Computed values

KNaMoO2F4 [P4/nmm, No. 129] by DFT-r2SCAN => electron DOS effective mass 14 m_e, effective density of states at the conduction band edge at 300 K 1.4e+21 cm⁻³, ΔE to next CB 0.00 eV, hole effective mass mp* 7.1 m_e, effective hole mass for density of states calculations 11 m_e, effective valence band density of states (300 K) 9.3e+20 cm⁻³
TlPuSe2 [P6_3/mmc, No. 194] by r2SCAN+rVV10 => electron DOS effective mass 7.5 m_e, effective density of states at the conduction band edge at 300 K 5.2e+20 cm⁻³, energy offset of the next same-spin conduction band 0.00 eV, hole effective mass mp* 0.65 m_e, effective hole mass for density of states calculations 1.1 m_e, effective valence band density of states (300 K) 2.9e+19 cm⁻³
C12H11BrO4 [P-1, No. 2] by r2SCAN+rVV10 => electron DOS effective mass 3.2 m_e, effective density of states at the conduction band edge at 300 K 1.5e+20 cm⁻³, ΔE to next CB 0.06 eV, hole effective mass mp* 4.5 m_e, effective hole mass for density of states calculations 6.4 m_e, effective valence band density of states (300 K) 4e+20 cm⁻³
BiCuP2Se6 [R-3] by r2SCAN+rVV10 => electron DOS effective mass 0.33 m_e, effective density of states at the conduction band edge at 300 K 4.8e+18 cm⁻³, ΔE to next CB 0.11 eV, hole effective mass mp* 2.7 m_e, effective hole mass for density of states calculations 5.6 m_e, effective valence band density of states (300 K) 3.3e+20 cm⁻³
C12H12BN8Tl [P-1, No. 2] by r2SCAN+rVV10 => electron DOS effective mass 5.4 m_e, effective density of states at the conduction band edge at 300 K 3.1e+20 cm⁻³, ΔE to next CB 0.02 eV, hole effective mass mp* 16 m_e, effective hole mass for density of states calculations 12 m_e, effective valence band density of states (300 K) 1e+21 cm⁻³
K2MgNp3O12 [C2/m, No. 12] by DFT-r2SCAN => electron DOS effective mass 28 m_e, effective density of states at the conduction band edge at 300 K 3.7e+21 cm⁻³, energy offset of the next same-spin conduction band 0.00 eV, opposite-spin CB edge relative to the overall CB minimum 0.01 eV, effective hole mass for density of states calculations 22 m_e, effective valence band density of states (300 K) 2.5e+21 cm⁻³
Ce3UN6 [R-3] by DFT-r2SCAN => electron DOS effective mass 25 m_e, effective density of states at the conduction band edge at 300 K 3.1e+21 cm⁻³, ΔE to next CB 0.00 eV, hole effective mass mp* 6.1 m_e, effective hole mass for density of states calculations 16 m_e, effective valence band density of states (300 K) 1.6e+21 cm⁻³
K2CaHgF6 [P2_1/c, No. 14] by DFT-r2SCAN => electron DOS effective mass 0.79 m_e, effective density of states at the conduction band edge at 300 K 1.8e+19 cm⁻³, ΔE to next CB 0.56 eV, hole effective mass mp* 4.0 m_e, effective hole mass for density of states calculations 14 m_e, effective valence band density of states (300 K) 1.3e+21 cm⁻³
C10H15Cl2N3Zn [P-1, No. 2] by r2SCAN+rVV10 => electron DOS effective mass 6.1 m_e, effective density of states at the conduction band edge at 300 K 3.8e+20 cm⁻³, ΔE to next CB 0.15 eV, hole effective mass mp* 5.2 m_e, effective hole mass for density of states calculations 6.6 m_e, effective valence band density of states (300 K) 4.2e+20 cm⁻³
YCr4Cm3O12 [Pm] by r2SCAN+U => electron DOS effective mass 3.8 m_e, effective density of states at the conduction band edge at 300 K 1.9e+20 cm⁻³, energy offset of the next same-spin conduction band 0.00 eV, opposite-spin CB edge relative to the overall CB minimum 0.02 eV, hole effective mass mp* 6.7 m_e, effective hole mass for density of states calculations 6.8 m_e
SrSeO4 [Cmce, No. 64] by DFT-r2SCAN => electron DOS effective mass 0.56 m_e, effective density of states at the conduction band edge at 300 K 1.1e+19 cm⁻³, ΔE to next CB 0.96 eV, hole effective mass mp* 5.3 m_e, effective hole mass for density of states calculations 5.6 m_e, effective valence band density of states (300 K) 3.3e+20 cm⁻³
K2B12F12·2H2O [P21/c] by DFT-r2SCAN => electron DOS effective mass 0.75 m_e, effective density of states at the conduction band edge at 300 K 1.6e+19 cm⁻³, ΔE to next CB 0.58 eV, effective hole mass for density of states calculations 26 m_e, effective valence band density of states (300 K) 3.3e+21 cm⁻³, energy separation between the two highest valence bands 0.00 eV
SnSbAsSe [R3m, No. 160] by r2SCAN+rVV10 => electron DOS effective mass 1.2 m_e, effective density of states at the conduction band edge at 300 K 3.3e+19 cm⁻³, ΔE to next CB 0.65 eV, hole effective mass mp* 0.61 m_e, effective hole mass for density of states calculations 3.5 m_e, effective valence band density of states (300 K) 1.7e+20 cm⁻³
Rb6AuBr2Cl3 [C2/m, No. 12] by r2SCAN+rVV10 => electron DOS effective mass 2.0 m_e, effective density of states at the conduction band edge at 300 K 7.4e+19 cm⁻³, ΔE to next CB 0.31 eV, hole effective mass mp* 3.7 m_e, effective hole mass for density of states calculations 7.1 m_e, effective valence band density of states (300 K) 4.8e+20 cm⁻³
K2BaP2O7 [R32] by DFT-r2SCAN => electron DOS effective mass 0.53 m_e, effective density of states at the conduction band edge at 300 K 9.7e+18 cm⁻³, ΔE to next CB 1.87 eV, hole effective mass mp* 22 m_e, effective hole mass for density of states calculations 21 m_e, effective valence band density of states (300 K) 2.4e+21 cm⁻³
hexagonal Rb2GeF6 [P6_3mc, No. 186] by DFT-r2SCAN => electron DOS effective mass 0.61 m_e, effective density of states at the conduction band edge at 300 K 1.2e+19 cm⁻³, ΔE to next CB 0.99 eV, hole effective mass mp* 29 m_e, effective hole mass for density of states calculations 30 m_e, effective valence band density of states (300 K) 4.2e+21 cm⁻³
KYP2O7 [P2_1/c, No. 14] by DFT-r2SCAN => electron DOS effective mass 0.56 m_e, effective density of states at the conduction band edge at 300 K 1.1e+19 cm⁻³, ΔE to next CB 0.91 eV, hole effective mass mp* 5.5 m_e, effective hole mass for density of states calculations 5.4 m_e, effective valence band density of states (300 K) 3.1e+20 cm⁻³
C32H40N2O4 [P1, No. 1] by r2SCAN+rVV10 => electron DOS effective mass 17 m_e, effective density of states at the conduction band edge at 300 K 1.8e+21 cm⁻³, ΔE to next CB 0.54 eV, hole effective mass mp* 30 m_e, effective hole mass for density of states calculations 13 m_e, effective valence band density of states (300 K) 1.1e+21 cm⁻³
Cu2Co3Mn3O16 [Cm, No. 8] by r2SCAN+U => electron DOS effective mass 8.5 m_e, effective density of states at the conduction band edge at 300 K 6.2e+20 cm⁻³, energy offset of the next same-spin conduction band 0.01 eV, opposite-spin CB edge relative to the overall CB minimum 0.17 eV, hole effective mass mp* 9.6 m_e, effective hole mass for density of states calculations 6.4 m_e
SrYAgSe3 [Cmcm, No. 63] by r2SCAN+rVV10 => electron DOS effective mass 0.81 m_e, effective density of states at the conduction band edge at 300 K 1.8e+19 cm⁻³, ΔE to next CB 0.17 eV, hole effective mass mp* 0.81 m_e, effective hole mass for density of states calculations 1.1 m_e, effective valence band density of states (300 K) 3e+19 cm⁻³
BaSr2MnS4 [Cmcm, No. 63] by r2SCAN+rVV10 => electron DOS effective mass 0.74 m_e, effective density of states at the conduction band edge at 300 K 1.6e+19 cm⁻³, energy offset of the next same-spin conduction band 0.10 eV, hole effective mass mp* 2.0 m_e, effective hole mass for density of states calculations 3.6 m_e, effective valence band density of states (300 K) 1.7e+20 cm⁻³
LaScGeO5 [C2/c, No. 15] by DFT-r2SCAN => electron DOS effective mass 0.56 m_e, effective density of states at the conduction band edge at 300 K 1.1e+19 cm⁻³, ΔE to next CB 0.56 eV, hole effective mass mp* 1.9 m_e, effective hole mass for density of states calculations 2.8 m_e, effective valence band density of states (300 K) 1.1e+20 cm⁻³
Ba2InRuO6 [P-3m1, No. 164] by DFT-r2SCAN => electron DOS effective mass 5.3 m_e, effective density of states at the conduction band edge at 300 K 3.1e+20 cm⁻³, energy offset of the next same-spin conduction band 0.00 eV, hole effective mass mp* 4.9 m_e, effective hole mass for density of states calculations 4.2 m_e, effective valence band density of states (300 K) 2.2e+20 cm⁻³
Rb2HoTmSe4 [P2/m, No. 10] by r2SCAN+rVV10 => electron DOS effective mass 1.2 m_e, effective density of states at the conduction band edge at 300 K 3.3e+19 cm⁻³, ΔE to next CB 0.00 eV, hole effective mass mp* 0.70 m_e, effective hole mass for density of states calculations 1.4 m_e, effective valence band density of states (300 K) 4.2e+19 cm⁻³